ZrAu2 (I4/mmm) | HSE06+D3 | average volume per atom: 17.8 Å^3/atom